Relaxed structures from a DFT study of B on C's site next to interstitial F in SiC (P63mc); 4H polytype

They can include metastable forms, forms that only their symmetry keeps from distorting, and reference structures, such as a clean host or a free molecule. Many lattices were held, and may come from another functional. Learned potentials proposed many of the starting structures, and made any amorphous part.

A supercell with the defect (1 B, 79 C, 1 F and 80 Si atoms, charge +4), relaxed in r2SCAN:
161
Lattice="-6.1558 10.6622 0 7.6948 -2.6655 -10.0772 -12.3116 -5.3311 0" pbc="T T T"
B -0.095 -1.729 -8.626
F 2.118 -3 -8.525
C -6.164 -5.335 -8.189
C -3.067 -5.301 -8.19
C -7.708 -2.68 -8.189
C -4.636 -2.651 -8.189
C 4.702 -2.682 -8.195
C -1.566 -2.575 -8.21
C 3.045 -0.062 -8.198
C -9.231 -0.003 -8.186
C -6.179 0.007 -8.187
C -3.144 0.037 -8.193
C -0.083 -0.036 -8.211
C -1.542 2.639 -8.194
C 1.529 2.634 -8.189
C -10.735 2.674 -8.192
C -7.682 2.685 -8.189
C -4.632 2.69 -8.189
C -3.028 5.268 -8.197
C 0.023 5.317 -8.186
C -6.131 5.397 -8.198
Si -4.618 -6.217 -7.553
Si -6.174 -3.563 -7.553
Si -7.707 -0.893 -7.555
Si -9.216 1.78 -7.556
Si -6.162 1.785 -7.556
Si 1.552 4.436 -7.55
Si -7.7 4.451 -7.551
Si 0.075 7.097 -7.551
Si -3.151 -3.553 -7.534
Si -0.177 -3.582 -7.462
Si -4.669 -0.877 -7.548
Si 4.63 -0.913 -7.543
Si -1.709 -0.792 -7.46
Si 1.486 -0.728 -7.46
Si -3.109 1.81 -7.547
Si -0.021 1.819 -7.53
Si 3.072 1.769 -7.55
Si -1.494 4.402 -7.548
Si -4.603 4.455 -7.545
Si -2.796 6.948 -7.528
C -7.698 -6.224 -5.662
C -9.24 -3.564 -5.665
C -6.16 -3.555 -5.664
C -3.08 -3.543 -5.665
C -10.77 -0.895 -5.654
C -7.7 -0.891 -5.655
C -4.63 -0.882 -5.65
C -12.301 1.773 -5.662
C -9.231 1.778 -5.657
C -6.159 1.781 -5.655
C -3.087 1.787 -5.658
C -0.007 1.771 -5.661
C -10.772 4.446 -5.664
C -7.694 4.449 -5.658
C -1.532 4.438 -5.661
C -4.62 4.454 -5.663
C -3.076 7.107 -5.707
C -1.564 -0.874 -5.632
C 1.518 -0.888 -5.645
C -6.171 7.128 -5.645
Si -9.216 -5.326 -5.023
Si -6.154 -5.33 -5.037
Si -10.769 -2.668 -5.032
Si -7.698 -2.672 -5.045
Si -4.63 -2.664 -5.038
Si -1.566 -2.653 -5.007
Si -12.305 -0.002 -5.032
Si -9.234 0.001 -5.049
Si -6.169 0.005 -5.049
Si -3.109 0.022 -5.015
Si -0.021 0.015 -5.004
Si -13.831 2.671 -5.034
Si -10.77 2.669 -5.039
Si -7.697 2.665 -5.05
Si -4.623 2.675 -5.04
Si -1.547 2.669 -5.025
Si -9.239 5.33 -5.037
Si -6.156 5.319 -5.025
Si -3.074 5.316 -5.033
Si -4.608 7.991 -5.041
C -7.701 -2.674 -3.157
C -4.61 -2.674 -3.156
C -13.854 2.661 -3.155
C -10.777 2.668 -3.151
C -4.614 2.675 -3.154
C -12.314 5.329 -3.152
C -9.231 5.331 -3.153
C -3.075 5.334 -3.154
C -4.611 7.991 -3.166
C -9.236 -5.336 -3.148
C -10.775 -2.669 -3.149
C -12.311 -0.002 -3.147
C -9.236 0 -3.121
C -6.153 -0.002 -3.11
C -3.073 0 -3.144
C 0.001 -0.002 -3.141
C -7.695 2.667 -3.123
C -1.537 2.665 -3.145
C -6.155 5.334 -3.148
C -7.695 7.997 -3.142
Si -6.154 -1.821 -2.554
Si -7.7 0.89 -2.638
Si -7.695 -4.45 -2.521
Si -10.768 -4.444 -2.515
Si -12.311 -1.776 -2.517
Si -9.236 -1.796 -2.53
Si -3.076 -1.78 -2.518
Si -13.85 0.889 -2.519
Si -10.792 0.9 -2.528
Si -4.583 0.909 -2.546
Si -1.53 0.893 -2.513
Si -15.387 3.551 -2.519
Si -12.319 3.556 -2.523
Si -9.253 3.561 -2.531
Si -6.141 3.564 -2.526
Si -3.07 3.559 -2.519
Si -10.774 6.208 -2.527
Si -7.696 6.217 -2.517
Si -4.611 6.22 -2.519
Si -6.148 8.881 -2.517
C -6.135 -1.827 -0.654
C -10.764 -4.44 -0.624
C -12.312 -1.774 -0.621
C -9.234 -1.788 -0.63
C -13.856 0.89 -0.624
C -10.786 0.902 -0.631
C -4.564 0.894 -0.65
C -1.517 0.889 -0.625
C -9.248 3.548 -0.634
C -3.08 3.55 -0.62
C -15.389 3.558 -0.626
C -12.322 3.558 -0.626
C -6.142 3.558 -0.628
C -13.849 6.228 -0.622
C -10.767 6.201 -0.632
C -7.691 6.212 -0.624
C -4.614 6.22 -0.625
C -9.219 8.876 -0.625
C -6.145 8.882 -0.626
Si -6.038 -0.07 -0.263
C -7.646 0.857 -0.299
Si -9.323 -0.046 -0.056
Si -7.695 2.758 -0.056
Si -10.787 -2.674 -0.005
Si -7.695 -2.668 -0.014
Si -12.335 -0.002 -0.004
Si -3.02 -0.017 -0.012
Si -16.922 2.667 0
Si -13.861 2.667 -0.002
Si -10.798 2.677 -0.009
Si -4.61 2.664 -0.012
Si -1.537 2.663 0.001
Si -18.448 5.327 -0.003
Si -15.386 5.332 -0.003
Si -12.317 5.333 -0.003
Si -9.23 5.334 -0.008
Si -6.148 5.345 -0.004
Si -3.081 5.33 -0.002
Si -10.732 7.957 -0.015
Si -7.674 7.989 0

A supercell with the defect (1 B, 47 C, 1 F and 48 Si atoms, charge +4), relaxed in r2SCAN:
97
Lattice="9.2337 5.3311 0 -9.2337 5.3311 0 0 5.3311 10.0772" pbc="T T T"
B -0.09 3.605 1.443
F 2.121 2.34 1.546
C -1.554 2.749 1.87
C -6.128 5.269 1.881
C -0.084 5.306 1.868
C 3.042 5.281 1.88
C 6.161 5.344 1.888
C -3.123 5.357 1.887
C -4.545 8 1.88
C -1.511 8.013 1.885
C 1.529 7.985 1.889
C 4.612 7.966 1.885
C 0.026 10.714 1.88
Si -4.619 4.395 2.536
Si 4.62 4.433 2.535
Si -5.891 6.956 2.546
Si -3.036 7.134 2.538
Si 3.062 7.1 2.534
Si 6.101 7.09 2.546
Si -0.012 7.162 2.548
Si -1.539 9.791 2.534
Si 1.547 9.774 2.537
Si -0.171 1.738 2.619
Si -1.692 4.529 2.625
Si 1.482 4.602 2.612
C 1.517 4.441 4.428
C -1.56 4.45 4.449
C -6.156 7.109 4.369
C -3.073 7.112 4.428
C -0.004 7.102 4.422
C 3.073 7.103 4.422
C 6.159 7.111 4.411
C -4.618 9.775 4.412
C -1.537 9.777 4.421
C 1.534 9.772 4.424
C 4.615 9.769 4.419
C -0.014 12.449 4.437
Si 3.092 5.333 5.046
Si -7.689 7.993 5.031
Si -4.61 8.01 5.043
Si -1.541 8.003 5.046
Si 1.539 7.995 5.04
Si 4.616 7.997 5.044
Si -3.08 10.663 5.042
Si 3.075 10.654 5.038
Si -3.105 5.344 5.071
Si -0.023 5.339 5.065
Si 7.67 8.005 5.07
Si -0.002 10.645 5.051
C -0.008 5.324 6.93
C -4.617 7.992 6.922
C 4.627 7.992 6.92
C -6.153 10.651 6.918
C -3.082 10.663 6.923
C 3.081 10.673 6.916
C 6.152 10.664 6.941
C -1.538 13.326 6.935
C 1.543 13.322 6.909
C -1.537 7.998 6.962
C 1.543 7.993 6.965
C 0 10.661 6.958
Si 1.542 6.18 7.526
Si -6.153 8.877 7.547
Si -3.097 8.897 7.548
Si -0.003 8.886 7.467
Si 3.115 8.904 7.52
Si -4.619 11.551 7.548
Si 1.553 11.559 7.546
Si -1.545 6.206 7.557
Si 6.158 8.887 7.557
Si -1.56 11.557 7.551
Si 4.618 11.555 7.559
Si 0.003 14.209 7.553
C 1.556 6.174 9.423
C -6.15 8.871 9.443
C -3.09 8.893 9.447
C 3.128 8.897 9.419
C 6.172 8.886 9.449
C -4.614 11.548 9.446
C -1.553 11.556 9.446
C 1.55 11.56 9.446
C -1.54 6.207 9.453
C 4.614 11.542 9.456
C 0.01 14.222 9.451
Si 1.655 7.932 9.806
C 0.043 8.86 9.755
Si -1.624 7.949 10.02
Si -0.001 10.76 10.018
Si 0.003 5.331 10.061
Si -6.125 10.627 10.058
Si -3.086 10.667 10.068
Si 3.078 10.662 10.061
Si 6.146 10.651 10.072
Si -4.571 13.317 10.058
Si -1.527 13.344 10.066
Si 1.545 13.341 10.069
Si 4.606 13.31 10.068

A supercell with the defect (1 B, 47 C, 1 F and 48 Si atoms, charge +4), relaxed in HSE06:
97
Lattice="9.2337 5.3311 0 -9.2337 5.3311 0 0 5.3311 10.0772" pbc="T T T"
B -0.099 3.61 1.433
F 2.118 2.341 1.552
C -1.55 2.752 1.868
C -6.128 5.268 1.881
C -0.084 5.3 1.866
C 3.041 5.281 1.88
C 6.163 5.345 1.888
C -3.124 5.357 1.887
C -4.544 8 1.88
C -1.51 8.012 1.885
C 1.529 7.983 1.889
C 4.613 7.966 1.885
C 0.026 10.715 1.881
Si -4.619 4.394 2.535
Si 4.621 4.434 2.535
Si -5.889 6.955 2.546
Si -3.035 7.134 2.538
Si 3.062 7.099 2.534
Si 6.104 7.092 2.543
Si -0.012 7.158 2.546
Si -1.537 9.791 2.534
Si 1.546 9.772 2.538
Si -0.172 1.74 2.619
Si -1.694 4.53 2.626
Si 1.481 4.602 2.612
C 1.517 4.439 4.429
C -6.155 7.108 4.369
C -3.072 7.112 4.428
C -0.003 7.101 4.422
C 3.073 7.103 4.423
C 6.16 7.111 4.41
C -4.618 9.775 4.412
C -1.536 9.776 4.421
C 1.534 9.772 4.425
C 4.615 9.769 4.418
C -0.013 12.45 4.438
C -1.56 4.45 4.451
Si 3.092 5.333 5.046
Si -7.689 7.992 5.033
Si -4.609 8.009 5.042
Si -1.541 8.002 5.046
Si 1.539 7.995 5.041
Si 4.617 7.996 5.043
Si -3.08 10.663 5.041
Si 3.076 10.654 5.037
Si -3.105 5.344 5.071
Si -0.022 5.338 5.065
Si 7.671 8.004 5.07
Si -0.002 10.646 5.052
C -0.007 5.324 6.931
C -4.618 7.992 6.922
C 4.627 7.992 6.92
C -6.153 10.651 6.918
C -3.082 10.664 6.923
C 3.082 10.673 6.916
C 6.152 10.664 6.941
C -1.538 13.327 6.936
C 1.544 13.323 6.91
C -1.537 7.998 6.963
C 1.542 7.993 6.969
C 0 10.662 6.961
Si 1.542 6.18 7.526
Si -6.152 8.877 7.548
Si -3.097 8.897 7.547
Si -0.004 8.887 7.47
Si 3.116 8.904 7.52
Si -4.619 11.551 7.548
Si 1.554 11.56 7.547
Si -1.545 6.206 7.557
Si 6.158 8.887 7.557
Si -1.56 11.558 7.551
Si 4.618 11.555 7.559
Si 0.003 14.209 7.553
C 1.556 6.173 9.424
C -6.15 8.871 9.443
C -3.091 8.894 9.446
C 3.129 8.898 9.42
C 6.172 8.886 9.449
C -4.615 11.549 9.446
C -1.554 11.557 9.446
C 1.551 11.561 9.446
C -1.54 6.206 9.453
C 4.614 11.543 9.456
C 0.01 14.221 9.452
Si 1.654 7.933 9.805
C 0.042 8.861 9.756
Si -1.625 7.948 10.017
Si -0.001 10.762 10.015
Si 0.003 5.33 10.062
Si -6.125 10.627 10.058
Si -3.087 10.667 10.068
Si 3.079 10.663 10.062
Si 6.147 10.651 10.071
Si -4.571 13.317 10.058
Si -1.527 13.344 10.066
Si 1.545 13.341 10.07
Si 4.606 13.311 10.067

A supercell with the defect (1 B, 47 C, 1 F and 48 Si atoms, charge +4), relaxed in PBEsol:
97
Lattice="9.2337 5.3311 0 -9.2337 5.3311 0 0 5.3311 10.0772" pbc="T T T"
B -0.109 3.618 1.411
F 2.099 2.351 1.576
C -1.546 2.755 1.863
C -6.131 5.267 1.882
C -0.087 5.298 1.86
C 3.046 5.284 1.879
C 6.166 5.344 1.887
C -3.129 5.36 1.885
C -4.544 8.003 1.879
C -1.508 8.012 1.884
C 1.531 7.981 1.889
C 4.614 7.965 1.884
C 0.027 10.708 1.88
Si -4.62 4.393 2.537
Si 4.623 4.437 2.534
Si -3.034 7.135 2.54
Si 3.063 7.097 2.535
Si 6.111 7.094 2.54
Si -0.01 7.153 2.545
Si -1.534 9.79 2.536
Si 1.546 9.768 2.54
Si -0.162 1.737 2.613
Si -1.696 4.531 2.628
Si 1.487 4.593 2.604
Si -5.884 6.952 2.555
C 1.518 4.436 4.426
C -6.153 7.107 4.376
C -3.07 7.112 4.43
C -0.002 7.098 4.422
C 3.073 7.103 4.424
C 6.163 7.112 4.408
C -4.617 9.775 4.412
C -1.535 9.775 4.423
C 1.534 9.77 4.427
C 4.616 9.768 4.419
C -0.01 12.449 4.438
C -1.559 4.45 4.453
Si 3.091 5.332 5.044
Si -7.687 7.991 5.035
Si -4.608 8.009 5.044
Si 1.538 7.994 5.047
Si 4.618 7.995 5.042
Si -3.079 10.663 5.04
Si 3.076 10.652 5.039
Si -3.105 5.344 5.072
Si -0.019 5.336 5.064
Si -1.537 8.002 5.051
Si 7.673 8.003 5.069
Si -0.001 10.644 5.056
C -0.007 5.323 6.931
C -4.618 7.992 6.923
C 4.628 7.991 6.92
C -6.154 10.65 6.918
C -3.083 10.664 6.922
C 3.082 10.672 6.918
C 6.152 10.663 6.942
C -1.538 13.327 6.935
C 1.544 13.323 6.911
C -1.537 7.998 6.966
C 1.541 7.993 6.974
C 0 10.662 6.964
Si 1.542 6.18 7.527
Si -6.153 8.877 7.548
Si -3.098 8.897 7.546
Si -0.005 8.888 7.5
Si 3.115 8.903 7.521
Si -4.621 11.55 7.547
Si -1.561 11.558 7.549
Si 1.554 11.56 7.546
Si -1.545 6.205 7.556
Si 6.158 8.887 7.557
Si 4.618 11.555 7.56
Si 0.004 14.208 7.553
C 1.554 6.171 9.427
C -6.151 8.872 9.443
C -3.096 8.897 9.445
C 3.13 8.901 9.423
C 6.171 8.886 9.448
C -4.618 11.55 9.445
C -1.559 11.56 9.444
C 1.554 11.563 9.445
C -1.54 6.202 9.452
C 4.616 11.544 9.456
C 0.01 14.22 9.451
C 0.033 8.866 9.726
Si 1.649 7.935 9.798
Si -1.632 7.946 10.01
Si -0.003 10.77 10.007
Si 0.002 5.327 10.063
Si -6.126 10.628 10.06
Si 6.146 10.65 10.071
Si -3.09 10.669 10.068
Si 3.081 10.665 10.063
Si -4.573 13.317 10.059
Si -1.528 13.345 10.066
Si 1.546 13.342 10.071
Si 4.605 13.312 10.068

A supercell with the defect (1 B, 47 C, 1 F and 48 Si atoms, charge +4), relaxed in RPBE:
97
Lattice="9.2337 5.3311 0 -9.2337 5.3311 0 0 5.3311 10.0772" pbc="T T T"
B -0.102 3.615 1.418
F 2.096 2.351 1.607
C -1.552 2.753 1.861
C -6.129 5.265 1.883
C -0.088 5.304 1.859
C 3.046 5.283 1.879
C 6.165 5.343 1.887
C -3.128 5.36 1.885
C -4.542 8.002 1.881
C -1.507 8.013 1.884
C 1.531 7.982 1.889
C 4.613 7.964 1.884
C 0.028 10.71 1.88
Si -4.618 4.392 2.537
Si 4.623 4.436 2.535
Si -3.032 7.135 2.54
Si 3.063 7.096 2.535
Si 6.108 7.092 2.541
Si -0.009 7.156 2.546
Si -1.534 9.791 2.535
Si 1.547 9.769 2.54
Si -0.163 1.74 2.61
Si -1.695 4.531 2.626
Si 1.484 4.593 2.601
Si -5.879 6.949 2.56
C 1.519 4.435 4.423
C -6.15 7.105 4.379
C -3.069 7.111 4.43
C -0.001 7.099 4.423
C 3.074 7.103 4.424
C 6.163 7.111 4.408
C -4.617 9.774 4.412
C -1.535 9.775 4.422
C 1.535 9.77 4.427
C 4.617 9.767 4.419
C -0.008 12.449 4.434
C -1.558 4.449 4.451
Si 3.092 5.331 5.043
Si -7.685 7.99 5.033
Si -4.607 8.008 5.046
Si 1.539 7.994 5.047
Si 4.618 7.995 5.042
Si -3.079 10.663 5.04
Si 3.078 10.651 5.041
Si -3.103 5.344 5.071
Si -0.018 5.335 5.063
Si -1.537 8.002 5.051
Si 7.675 8.003 5.067
Si 0 10.644 5.055
C -0.007 5.323 6.93
C -4.618 7.992 6.924
C 4.628 7.991 6.92
C -6.154 10.65 6.918
C -3.083 10.664 6.922
C 3.082 10.672 6.919
C 6.152 10.663 6.941
C -1.537 13.327 6.933
C 1.544 13.323 6.91
C -1.538 7.998 6.966
C 1.541 7.993 6.975
C -0.001 10.663 6.962
Si 1.542 6.179 7.527
Si -6.153 8.877 7.548
Si -3.098 8.897 7.546
Si -0.007 8.889 7.498
Si 3.116 8.903 7.522
Si -4.62 11.55 7.547
Si -1.561 11.559 7.548
Si 1.553 11.56 7.546
Si -1.545 6.205 7.555
Si 6.158 8.887 7.556
Si 4.618 11.555 7.56
Si 0.004 14.208 7.553
C 1.553 6.171 9.428
C -6.152 8.872 9.443
C -3.097 8.898 9.445
C 3.129 8.901 9.425
C 6.17 8.887 9.448
C -4.618 11.55 9.445
C -1.561 11.561 9.443
C 1.553 11.563 9.445
C -1.54 6.203 9.452
C 4.615 11.544 9.456
C 0.009 14.22 9.45
C 0.029 8.869 9.717
Si 1.643 7.939 9.779
Si -1.632 7.948 10.009
Si -0.005 10.77 10.007
Si 0.001 5.327 10.063
Si -6.126 10.629 10.061
Si -3.09 10.669 10.068
Si 3.08 10.666 10.063
Si 6.146 10.65 10.071
Si -4.573 13.316 10.061
Si -1.529 13.345 10.066
Si 1.545 13.342 10.07
Si 4.604 13.312 10.068
